r²SCAN with HSE06 band edges predicts that calcium incorporated on the silicon sublattice in GeSi$_{3}$ in P$\bar{4}$m2, No. 115 (ordered alloy, 2g site coordinated by 2 Si and 2 Ge, mean distance 2.38 Å) (remark: a further charge may be stable; this method missed its lab check) has a maximum stable charge state, q$_{max}$ of 0.00 e.